Calculated properties

When a Ga atom (neighbours O at 1.80, 1.82 and 1.83 Å; nearest metal Ga at 3.06 Å; 1.78 Å from the defect) at an O vacancy (charge +1; the missing O was bonded to 3 Ga; nearest metals Ga at 1.8 Å, Ga at 2.0 Å, Ga at 2.1 Å, Zn at 3.3 Å and Zn at 3.6 Å) in amorphous gallium-zinc oxide (1:1 Ga:Zn) is calculated with r²SCAN (remark: a learned potential made the glass; this form is never the stable one in HSE06), the net s spin on the atom (in its PAW sphere) is 0.012 electrons, the net p spin on the atom (in its PAW sphere) is 0.026 electrons and the net d spin on the atom (in its PAW sphere) is 0.013 electrons. When an O atom (neighbours Ga at 1.89 Å (which has 4 O), Zn at 2.05 Å (4 O), In at 2.15 Å (5 O), In at 2.33 Å (4 O); 3.13 Å from the defect) at an O vacancy (charge +1; the missing O was bonded to 2 In and 2 Zn; nearest metals In at 1.8 Å, In at 2.1 Å, Zn at 2.2 Å, Zn at 2.3 Å and Ga at 3.4 Å) in low-density a-InGaZnO4 model with ρ = 5.24 g·cm⁻³ is calculated with HSE06 on r2SCAN geometries (remark: a learned potential made the glass; this form is never the stable one in HSE06), the net s spin on the atom (in its PAW sphere) is 0.005 electrons and the net p spin on the atom (in its PAW sphere) is 0.046 electrons. We ran LAK on r2SCAN geometries on a Ga atom (neighbours O at 1.80, 1.83 and 1.84 Å; nearest metal Ga at 2.59 Å; 1.89 Å from the defect) at an O vacancy holding one H (charge 0; as H on metal; the missing O was bonded to 3 Ga; nearest metals Ga at 1.9 Å, Ga at 1.9 Å, Ga at 2.0 Å, Ga at 3.6 Å and Zn at 3.7 Å) in amorphous Ga-Zn oxide (Ga:Zn = 5:1) (remark: a learned potential made the glass; this form is never the stable one in HSE06) and found that its net s spin on the atom (in its PAW sphere) is 0.063 electrons, its net p spin on the atom (in its PAW sphere) is 0.077 electrons and its net d spin on the atom (in its PAW sphere) is 0.014 electrons. We ran LAK on r2SCAN geometries on a Ga atom (neighbours O at 1.87, 1.87 and 1.89 Å; nearest metal Ga at 3.19 Å; 1.9 Å from the defect) with the most spin in its sphere at an O vacancy (charge +1; the missing O was bonded to 1 In and 3 Ga; nearest metals Ga at 1.9 Å, Ga at 2.2 Å, Ga at 2.3 Å, In at 2.5 Å and Ga at 3.4 Å) in amorphous indium-gallium oxide (1:5 In:Ga) (remark: a learned potential made the glass; this form is never the stable one in HSE06) and found that its net s spin on the atom (in its PAW sphere) is 0.112 electrons, its net p spin on the atom (in its PAW sphere) is 0.081 electrons and its net d spin on the atom (in its PAW sphere) is 0.010 electrons. When an In atom (neighbours O at 2.06, 2.07, 2.09, 2.33 and 2.40 Å; nearest metal Ga at 3.06 Å; 2.02 Å from the defect) at an O vacancy (charge +1; the missing O was bonded to 1 In and 2 Ga; nearest metals Ga at 1.8 Å, Ga at 1.9 Å, In at 2.0 Å, Ga at 3.0 Å and Ga at 3.3 Å) in amorphous indium-gallium oxide (1:2 In:Ga) is calculated with r²SCAN (remark: a learned potential made the glass; this form is never the stable one in HSE06), the net s spin on the atom (in its PAW sphere) is 0.026 electrons, the net p spin on the atom (in its PAW sphere) is 0.015 electrons and the net d spin on the atom (in its PAW sphere) is 0.006 electrons. We ran LAK on r2SCAN geometries on a Ga atom (neighbours O at 1.84, 1.85 and 1.86 Å; nearest metal Ga at 2.94 Å; 1.66 Å from the defect) with the most spin in its sphere at an O vacancy (charge +1; the missing O was bonded to 3 Ga; nearest metals Ga at 1.7 Å, Ga at 1.8 Å, Ga at 2.1 Å, Ga at 3.1 Å and Ga at 3.1 Å) in amorphous Ga2O3 (remark: a learned potential made the glass; this form is never the stable one in HSE06) and found that its net s spin on the atom (in its PAW sphere) is 0.130 electrons, its net p spin on the atom (in its PAW sphere) is 0.116 electrons and its net d spin on the atom (in its PAW sphere) is 0.004 electrons. We ran r²SCAN on an O atom (neighbours Ga at 1.84 Å (which has 3 O), Ga at 1.92 Å (4 O), In at 2.12 Å (6 O); 2.73 Å from the defect) at an O vacancy (charge +1; the missing O was bonded to 3 In and 1 Ga; nearest metals Ga at 1.8 Å, In at 2.3 Å, In at 2.6 Å, In at 2.7 Å and In at 3.7 Å) in amorphous InGaZnO_x (In/Ga/Zn molar ratio 3/2/1) (remark: a learned potential made the glass; this form is never the stable one in HSE06) and found that its net s spin on the atom (in its PAW sphere) is 0.008 electrons and its net p spin on the atom (in its PAW sphere) is 0.046 electrons. When an O atom (neighbours Ga at 1.83 Å (which has 4 O), Ga at 1.86 Å (4 O); H at 2.22 Å; 2.22 Å from the defect) at interstitial H (charge 0; as H on metal; nearest metals Zn at 1.7 Å, Ga at 2.1 Å, Ga at 2.6 Å, Ga at 2.7 Å and Ga at 3.1 Å) in amorphous InGaZnO_x (In/Ga/Zn molar ratio 1/4/1) is calculated with LAK on r2SCAN geometries (remark: a learned potential made the glass; this form is never the stable one in HSE06), the net s spin on the atom (in its PAW sphere) is 0.004 electrons and the net p spin on the atom (in its PAW sphere) is 0.082 electrons. We ran LAK on r2SCAN geometries on an In atom (neighbours O at 2.05, 2.21, 2.23, 2.23, 2.33 and 2.52 Å; nearest metal In at 3.11 Å; 6.82 Å from the defect) at an O vacancy holding one H (charge 0; as H on metal; the missing O was bonded to 3 In and 1 Zn; nearest metals Zn at 2.1 Å, In at 2.1 Å, In at 2.2 Å, In at 2.4 Å and In at 3.4 Å) in amorphous In-Zn oxide (In:Zn = 5:1) (remark: a learned potential made the glass; it may ionize in a larger cell; this form is never the stable one in HSE06) and found that its net s spin on the atom (in its PAW sphere) is 0.002 electrons, its net p spin on the atom (in its PAW sphere) is 0.001 electrons and its net d spin on the atom (in its PAW sphere) is 0.001 electrons. When a Ga atom (neighbours O at 1.81, 1.82, 1.84 and 1.87 Å; nearest metal Ga at 3.04 Å; 6.08 Å from the defect) at an O vacancy holding one H (charge 0; as H on metal; the missing O was bonded to 3 Ga; nearest metals Ga at 1.5 Å, Ga at 2.0 Å, Ga at 2.7 Å, Zn at 2.8 Å and Zn at 3.4 Å) in amorphous gallium-zinc oxide (2:1 Ga:Zn) is calculated with r²SCAN (remark: a learned potential made the glass; this form is never the stable one in HSE06), the net s spin on the atom (in its PAW sphere) is 0.004 electrons, the net p spin on the atom (in its PAW sphere) is 0.004 electrons and the net d spin on the atom (in its PAW sphere) is 0.001 electrons. When an In atom (neighbours O at 2.05, 2.05, 2.10, 2.19 and 2.58 Å; nearest metal Ga at 3.18 Å; 4.23 Å from the defect) at an O vacancy (charge +1; the missing O was bonded to 3 In and 1 Ga; nearest metals In at 1.9 Å, In at 2.1 Å, Ga at 2.4 Å, In at 2.6 Å and In at 3.8 Å) in amorphous indium-gallium oxide (1:1 In:Ga) is calculated with r²SCAN (remark: a learned potential made the glass; this form is never the stable one in HSE06), the net s spin on the atom (in its PAW sphere) is 0.003 electrons, the net p spin on the atom (in its PAW sphere) is 0.004 electrons and the net d spin on the atom (in its PAW sphere) is 0.001 electrons. When an In atom (neighbours O at 2.04, 2.05, 2.06 and 2.07 Å; nearest metal Zn at 3.10 Å; 4.34 Å from the defect) at an O vacancy holding one H (charge 0; as H on metal; the missing O was bonded to 1 In and 3 Zn; nearest metals Zn at 1.9 Å, Zn at 2.0 Å, In at 2.2 Å, Zn at 2.2 Å and Zn at 3.1 Å) in amorphous In-Ga-Zn oxide (In:Ga:Zn = 5:1:6) is calculated with LAK on r2SCAN geometries (remark: a learned potential made the glass; it may ionize in a larger cell; this form is never the stable one in HSE06), the net s spin on the atom (in its PAW sphere) is 0.008 electrons, the net p spin on the atom (in its PAW sphere) is 0.003 electrons and the net d spin on the atom (in its PAW sphere) is 0.000 electrons. When a Ga atom (neighbours O at 1.78, 1.78 and 1.86 Å; nearest metal Zn at 3.03 Å; 1.82 Å from the defect) with the most spin in its sphere at an O vacancy (charge +1; the missing O was bonded to 1 Ga and 3 Zn; nearest metals Ga at 1.8 Å, Zn at 1.9 Å, Zn at 2.1 Å, Zn at 2.6 Å and Zn at 3.3 Å) in amorphous InGaZnO_x (In/Ga/Zn molar ratio 1/3/6) is calculated with r²SCAN (remark: a learned potential made the glass; this form is never the stable one in HSE06), the net s spin on the atom (in its PAW sphere) is 0.031 electrons, the net p spin on the atom (in its PAW sphere) is 0.053 electrons and the net d spin on the atom (in its PAW sphere) is 0.016 electrons. When a Zn atom (neighbours O at 1.87, 1.93, 1.96 and 1.99 Å; nearest metal In at 3.05 Å; 3.72 Å from the defect) at interstitial H (charge 0; as H on metal; nearest metals Zn at 1.7 Å, In at 2.1 Å, Zn at 2.6 Å, In at 2.8 Å and In at 3.0 Å) in amorphous In-Ga-Zn oxide (In:Ga:Zn = 2:1:1) is calculated with r²SCAN (remark: a learned potential made the glass; the structure isn't a minimum in HSE06; this form is never the stable one in HSE06), the net s spin on the atom (in its PAW sphere) is -0.002 electrons, the net p spin on the atom (in its PAW sphere) is 0.000 electrons and the net d spin on the atom (in its PAW sphere) is 0.012 electrons.